Computed values

Within harmonic transition-state theory on optB88-vdW//rev-vdW-DF2, the reaction Ru(acac)3* → Ru(acac)2* + acac* on Al-terminated RuAl(100) precovered with 4.3 C2H5 per nm² (1.61 nm² cell, acac: acetylacetonate) (remark: the same calculation in rev-vdW-DF2 missed its lab check on clean surfaces' barriers; a lower path may have been missed; only an estimate, as no saddle converged; may be too fast, as any rise to the separated fragments isn't counted) is found to have a base-10 logarithm of the forward reaction rate constant in s⁻¹ at 200 °C of -7.1, a base-10 logarithm of the forward reaction rate constant in s⁻¹ at 300 °C of -3.6, a base-10 logarithm of the forward reaction rate constant in s⁻¹ at 400 °C of -1.1 and a log10 of the reactive sticking probability at 300 °C, assuming no blocking by the layer of -16.5.

Al on Si's site next to interstitial F in α-quartz SiO2 (P3221) (net spin 0 μB at charge 0 and 1 μB at charge -1) was studied in HSE06 (remark: the same atoms are lower as another defect; a lower electronic state was found; one vibration describes it poorly; such values missed their lab check), where its Huang–Rhys factor on the q = 0 potential energy surface, starting from the q = -1 structure equals 50, its effective mode energy in charge state 0, one-dimensional 0/-1 configuration coordinate equals 53 meV, its Huang–Rhys factor on the q = -1 potential energy surface, starting from the q = 0 structure equals 97 and its effective mode energy in charge state -1, one-dimensional 0/-1 configuration coordinate equals 48 meV.

An ordered monolayer of the phosphonic acid C4H11O3P (R-PO(OH)2 → RPO3H* + H*, R = butyl, H* on a surface anion) on clean AlN(10-10) (3.24 × 10¹⁴ molecules/cm², 1 per cell) was studied in r2SCAN+rVV10 on rev-vdW-DF2 geometries (remark: this kind of calculation missed its lab check; such changes were mostly too negative; protons moved, so the layer isn't quite the equation's product), where its change in work function after coating, taken as the vacuum-level step with band bending neglected equals 0.81 eV.

an intermediate of the gas-phase oxidative addition CoCl2 + N2H4 → Co(NH2)2Cl2 (quartet, with both the old and the new bonds) was studied in PW6B95-D3(BJ)//ωB97X-D3(BJ) (remark: not checked against measurements), where its H_rel (298 K, separated reactants as zero) equals -115.7 kJ mol⁻¹.

Within r2SCAN, interstitial Si near the interface of Si4O5N2 on Si(001) (1.2 Å into the Si from interface 1, bonded to 1 N + 1 O + 1 Si at charge +2, bonded to 1 N + 3 Si at charge 0, Fermi level at the VBM of Si, against Si) (remark: one site in one model; not checked against measurements) is found to have a formation energy, charge state +2 of 2.77 eV, a formation energy, charge state +1 of 2.89 eV and a formation energy, charge state 0 of 3.00 eV.

Within LAK on r2SCAN geometries, GaAs (F-43m) with Al on 3.12% of the Ga sites (6.9×10²⁰ cm⁻³) (periodic array of neutral dopants, at the undoped r2SCAN lattice, no spin-orbit coupling) (remark: not checked against measurements) is found to have an energy of the L-point electron valley measured from the conduction-band edge, without doping of 0.269 eV and a dopant-induced change in the L-valley offset from the conduction band edge of -0.009 eV.

a rearranged form of bare C54-TiSi2(001), after adsorbing 0.6 I per nm² (1.57 nm² cell) was studied in RPBE//r2SCAN+rVV10, where its vacuum level relative to the Fermi level equals 4.37 eV and its change in surface work function compared with the surface before modification equals 0.07 eV.

the aqueous-phase hydrolysis of the Si-Ge linkage by H3O⁺ in the SiH2(OH)-GeH3 cluster representing SiGe (adduct-free direct pathway, 1 M etchant, 3 added explicit waters) was studied in PBE0-D3(BJ)/SMD//B3LYP-D4 (remark: this method missed its lab check; probably too high, as the hydronium must stay beside the bond; ωB97M-V's barriers for Ge and SiGe are far above those from measured etch rates), where its activation free energy at 25 °C (largest rise from the reactants or any earlier minimum) equals 130.6 kJ mol⁻¹ and its log10 of the reaction rate per bond in 1/s from the Eyring equation at 25 °C with 1 M etchant equals -10.1.

Within r2SCAN with semicore states, an O atom (bonded to 4 In at 2.12 to 2.36 Å) in In2O3 in the amorphous phase (defect-free quenched configuration #7) (remark: such values missed their lab check; a learned potential made the glass) is found to have an oxygen-17 quadrupolar coupling C_Q of -3.06 MHz.

An In atom (bonded to 6 O; 3.15 Å from the defect) at an O vacancy with one H 3.1 Å away (charge -1; as H on metal; the missing O was bonded to 1 In, 1 Ga and 2 Zn; the metals nearest to the vacant site are In at 1.7 Å, In at 2.1 Å, Zn at 2.2 Å, Ga at 2.7 Å and Zn at 3.2 Å) in amorphous 1:1:2 indium-gallium-zinc oxide was studied in HSE06 on r2SCAN geometries (remark: such values missed their lab check, which had only other elements; a learned potential made the glass; metals trap two of the electrons, and in HSE06 such forms are almost never as stable as charge +1; includes a lasting rearrangement of the glass), where its ¹¹⁵In NMR quadrupolar coupling parameter C_Q equals -281 MHz.

an O vacancy with added 2 F near the interface of amorphous HfO2 on amorphous In2O3 (2.0 Å into the amorphous HfO2 from interface 1) was studied in r2SCAN (remark: one site in one model; a lower state of another sort isn't counted; a lower structure may be missing; its depth differs with its charge; not checked against measurements), where its passivation energy gain relative to 2 free F atoms (positive = bound), for a midgap Fermi level in a-In2O3 equals 7.62 eV and its −ΔE for the capture of 2 free F atoms, E_F at the CBM of a-In2O3 equals 8.74 eV.

A metal with a share of the trapped electrons at interstitial H (charge -1; with two electrons trapped on metals) in amorphous 5:1:3 indium-gallium-zinc oxide was studied in HSE06 ΔSCF on r2SCAN geometries (remark: not checked against measurements; a learned potential made the glass; without the cell's charged background, about 0.2 eV higher per unit of positive charge; most sites may ionize in a larger cell; some sites aren't minima in HSE06; most sites include a lasting rearrangement of the glass; most sites are probably less stable than at charge +1), where its In 3d binding energy minus its mean value in the defect-free film (averaged over 32 In sites) equals -0.53 eV, its ΔE_B(In 3d) relative to the In average in the defect-free film (minimum of 32 In sites) equals -1.14 eV, its In 3d BE shift vs. the defect-free film's In mean (highest of 32 sites occupied by In) equals 0.03 eV, its average In 3d binding energy shift of the 8 In atoms coordinated by 3 O, with respect to the In average in the defect-free film equals -0.43 eV, its average In 3d binding energy shift of the 17 In atoms coordinated by 4 O, with respect to the In average in the defect-free film equals -0.59 eV and its average In 3d binding energy shift of the 7 In atoms coordinated by 5 O, with respect to the In average in the defect-free film equals -0.49 eV.

NH3* → NH2* + H* on Mo(321) already carrying 10.8 × 10¹⁴ F adatoms/cm² (in-plane cell area 1.11 nm²) was studied in RPBE//rev-vdW-DF2, where its intrinsic activation energy of the surface step, from the adsorbed reactant equals 1.25 eV, its reverse reaction barrier with respect to separately adsorbed products equals 1.15 eV and its change in apparent activation energy relative to the clean surface, both measured from the gas phase equals 0.99 eV.

an W atom inserted into amorphous GeS2 (charge +2 e, most stable site in each amorphous cell, cell-averaged) was studied in r2SCAN (remark: this method missed its lab check; a learned potential made the glass; the guest binds to a flaw of the glass in some cells), where its d_min(W–X), X = any neighbouring atom equals 2.15 Å.

Within harmonic transition-state theory on RPBE//rev-vdW-DF2, the reaction Zr(CH3)* + H* → Zr* + CH4* on Al-terminated D023-ZrAl3(110) (remark: the saddle is only one stage's, and another may be higher; a lower minimum lies just before the saddle; DFT didn't follow the whole path) is found to have a log10 of the forward rate constant in s⁻¹ at 200 °C, per site at unit coverages of 5.7, a log10 of the forward rate constant in s⁻¹ at 300 °C, per site at unit coverages of 6.8 and a log10 of the forward rate constant in s⁻¹ at 400 °C, per site at unit coverages of 7.6.

Within r2SCAN+rVV10, a free-standing (100) slab of polar orthorhombic (Pca21) HfO2 with 6 cation layers (polar axis c, 1×2 cell, bare, doped with 1 N for O and 1 F for O per 51 Å² cell, dopants in the outermost cation layer) (remark: not checked against measurements; the k-mesh can miss a band edge) is found to have an ionisation energy at the face closer to the dopants of 7.16 eV, an E_vac − E_VBM at the far surface of 7.64 eV, an electron affinity χ on the dopant side of 3.12 eV, an electron affinity of the far surface of 3.61 eV and a calculated band gap E_g (counting any surface states) of 4.03 eV.

An O atom (bonded to 3 In and 1 Zn; 3.99 Å from the defect) at an O vacancy holding one H (charge +1; as H on metal; the missing O was bonded to 4 In; nearest metals In at 2.1 Å, In at 2.3 Å, In at 2.3 Å, In at 2.5 Å and In at 3.1 Å) in amorphous 3:1:1 indium-gallium-zinc oxide was studied in r2SCAN (remark: not checked against measurements; a learned potential made the glass; without the cell's charged background, about 0.2 eV higher per unit of positive charge; with the core hole its sign may differ), where its initial-state oxygen 1s core-electron binding energy minus its mean value in the film without defects equals 0.01 eV and its O 1s binding energy shift in the initial-state approximation, relative to the same atom without the defect equals -0.08 eV.

The reaction SiH2Cl* → SiH2* + Cl* (decomposition of an adsorbed fragment; the group's Cl moves to a surface Si atom that is three or more bonds from its site, and its Si atom bonds to a surface Si atom that is two bonds from its site) at the two atoms of one dimer (Si-SiH2Cl and Si-Cl) on otherwise clean Si(001)-2×1 with its in-plane lattice constant strained by −1.5% (A = 2.29 nm² per surface cell) was studied in transition-state theory on HSE06-D3(BJ)//r2SCAN+rVV10 (remark: r2SCAN+rVV10 missed its lab check on barriers; a state with two lone dangling bonds may have a lower, spin-polarized form; the reference surface relaxed to a lower form), where its decadic logarithm of the kinetic constant for passing over the barrier, k in s⁻¹, at 400 °C equals 8.4, its decadic logarithm of the kinetic constant for passing over the barrier, k in s⁻¹, at 600 °C equals 9.2, its decadic logarithm of the kinetic constant for passing over the barrier, k in s⁻¹, at 800 °C equals 9.6 and its decadic logarithm of the kinetic constant for passing over the barrier, k in s⁻¹, at 1000 °C equals 10.0.

Interstitial Cr (Cr_i) diffusion in Ti2N (No. 136) was studied in r2SCAN, where its magnetic moment of Cr in the lowest-energy state equals 0 Bohr magnetons, its defect relaxation volume in the ground state equals 9.6 Å^3, its shortest Cr-Ti distance in the lowest-energy state equals 1.94 Å and its shortest Cr-N distance in the lowest-energy state equals 2.16 Å.

Within RPBE//rev-vdW-DF2, H loss from SiH2Cl2* to give SiHCl2* and H* on the Si-terminated (112) facet of tetragonal-phase WSi2 already carrying 12.9 O adatoms per nm² (in-plane cell area 1.24 nm²) (remark: the surface itself rearranges; the barrier may be too high, as the path starts above the reactants' lowest state; the layer rearranges into a higher form than its reference, and a lower one may exist; may include a further rebuilding of the surface; the reactant is unbound in this method, so this means little) is found to have an intrinsic activation energy of the surface step, from the adsorbed reactant of 2.17 eV.

Pt on Zr's site in monoclinic ZrO2 (P21/c) (net spin 1 μB at charge -1 and 0 μB at charge -2, in a metastable form at charge -1) was studied in HISS (remark: one charge is never the lowest (negative U); this method missed its lab check), where its E(−1/−2) - E_VBM equals 2.87 eV and its E_CBM - E(−1/−2) equals 3.27 eV.

Within HSE06 on r2SCAN geometries, a Ga atom (bonded to 4 O; 3.19 Å from the defect) at interstitial H (charge +1; as a hydroxyl; nearest metals Ga at 2.5 Å, Ga at 2.6 Å, In at 2.7 Å, Ga at 3.2 Å and Ga at 3.4 Å) in amorphous In-Ga-O with In:Ga = 1:5 (remark: such values missed their lab check; a learned potential made the glass; includes a lasting rearrangement of the glass) is found to have a gallium-71 quadrupolar coupling C_Q of -13.8 MHz.

The Fe–Ge complex (Fe_Ga–Ge_Ga) in GaN (charge +1, spin 5/2, about Cs symmetry, nucleus: Ga with 4 N at 1.94 to 1.95 Å, 3.18 Å from the atom with the most spin, mean of 2 alike) was studied in HSE06 (remark: the isotropic part lacks core polarization), where its smallest-magnitude principal value of the ⁶⁹Ga hyperfine tensor equals 4.03 MHz, its intermediate-magnitude principal value of the ⁶⁹Ga hyperfine tensor equals 4.82 MHz and its ⁶⁹Ga principal hyperfine coupling constant (largest in magnitude) equals 7.38 MHz.

Within HSE06//r2SCAN+rVV10, the reaction 1/2 H2(g) → H(surface) on clean GaAs(110) surface after uptake of 4.4 H atoms/nm² (surface area of 1.35 nm² per cell) (remark: r2SCAN+rVV10 missed its lab check on metals) is found to have a ΔE_r averaged over coverage from 0 to this value of -0.13 eV and an average ΔE of reaction over the coverage range from 3.0 per nm² to the present coverage of -0.21 eV.

A Zn atom (bonded to 5 O; to 4 O without the defect; 3.70 Å from the defect) at an O vacancy holding one H (charge +1; as H on metal; the missing O was bonded to 2 Ga and 1 Zn; nearest metals Ga at 1.8 Å, Zn at 2.0 Å, Ga at 2.8 Å, Zn at 3.3 Å and Ga at 3.5 Å) in amorphous 1:3:2 indium-gallium-zinc oxide was studied in LAK on r2SCAN geometries (remark: such values missed their lab check; a learned potential made the glass; includes a lasting rearrangement of the glass), where its nuclear quadrupole coupling constant C_Q of ⁶⁷Zn equals -19.8 MHz.

Within r2SCAN ΔSCF on r2SCAN+rVV10 geometries, a Si atom (in Cl4Si2; bonded to 3 Cl and Si) of the adsorbed product of the step N-Si(SiCl3)Cl2* + H → N-Si(SiCl3)Cl* + HCl (earlier: Si2Cl6 binds at N-H and loses Cl as HCl; SiCl3 = trichlorosilyl) on β-Si3N4(0001) with 6.0 NH2 and 6.0 NH per nm² (coverage 0.67 per nm²) (remark: not checked against measurements; the product may have lower forms) is found to have a Si 2p3/2 binding energy shift relative to Si bonded to 3 Cl and Si in gas-phase Si2Cl6 of -2.14 eV, a Si 2p3/2 BE shift due to initial-state effects (ref. Si bound to 3 Cl and Si in Si2Cl6 vapour) of -1.05 eV and a relaxation contribution to the Si 2p3/2 chemical shift, referenced to silicon bonded to 3 Cl and one Si in the free Si2Cl6 molecule of -1.09 eV.

the decomposition of Al(C2H5)3* to Al(C2H5)2* + C2H5* on C2H5-covered Al/Rh-terminated RhAl(110) at 4.0 C2H5/nm² (in-plane cell area 1.01 nm²) was studied in optB88-vdW//rev-vdW-DF2 (remark: the same calculation in rev-vdW-DF2 missed its lab check on clean surfaces' barriers; the barrier may be too high, as the path starts above the reactants' lowest state; the layer rearranges into a higher form than its reference, and a lower one may exist; the saddle is mainly another motion than the bond's breaking), where its transition-state energy relative to the gas-phase reactant equals -0.37 eV and its change in apparent activation energy relative to the clean surface, both measured from the gas phase equals 1.05 eV.

the silylation channel of the gas-phase RuF5 + Si2Cl6 reaction leading to Ru(SiCl3)F4 + SiCl3F was studied in PBE0-D3(BJ)//ωB97X-D3(BJ) (remark: not checked against measurements; a species has a lower, rearranged form), where its H(products) − H(reactants) at 298 K equals -274.3 kJ mol⁻¹.

Interstitial Ga (Ga_i) diffusion in zinc-blende ZnS (No. 216) (path: the lowest for long-range travel, charge +3) was studied in r2SCAN (remark: a rival form or path lies close; not checked against measurements), where its activation volume for migration (positive when the barrier increases with pressure) equals 2.9 Å^3, its dE_m/dε for in-plane biaxial strain, (001) plane (ε > 0 in tension, min. over orientations) equals -90 meV/%, its dE_m/dε for in-plane biaxial strain, (001) plane (ε > 0 in tension, max. over orientations) equals 32 meV/%, its minimum strain derivative of the migration barrier over orientations, uniaxial stress along [110] (tensile strain positive) equals -46 meV/% and its maximum strain derivative of the migration barrier over orientations, uniaxial stress along [110] (tensile strain positive) equals 37 meV/%.

Within HSE06 on r2SCAN geometries, an O atom (bonded to 4 In; 3.45 Å from the defect) at an O vacancy (charge 0; the missing O was bonded to 1 In, 2 Ga and 1 Zn; nearest metals Ga at 1.6 Å, Ga at 1.6 Å, In at 2.2 Å, Zn at 2.4 Å and In at 3.7 Å) in amorphous 2:1:1 indium-gallium-zinc oxide (remark: such values missed their lab check; a learned potential made the glass; the sign means little, as η is near 1) is found to have an oxygen-17 quadrupolar coupling C_Q of -3.06 MHz.

Within r2SCAN-D4//ωB97X-D3(BJ), the gas-phase dissociation CoCl2(thf) → CoCl(thf) + Cl (thf: tetrahydrofuran) (remark: not checked against measurements) is found to have a dissociation energy at 0 K of 3.83 eV.

P-doped CdTe (F-43m, 9.0×10²⁰ cm⁻³, 6.25% of Te sites substituted) (periodically repeated neutral impurity, at the pure host's r2SCAN+rVV10 lattice constants, SOC not included) was studied in HSE06 on r2SCAN geometries (remark: not checked against measurements), where its valence band maximum relative to the Fermi level equals 0.196 eV and its depth of E_F below the CB edge equals 1.660 eV.